Simulation summary

When moganite (SiO2) (C2/c) (+0.5% biaxial strain in the (010) plane) is calculated with r²SCAN+D3(BJ)-ATM, the energy relative to the unstrained cell is 0.200 meV/atom and the mean in-plane stress, positive in tension is 0.512 GPa.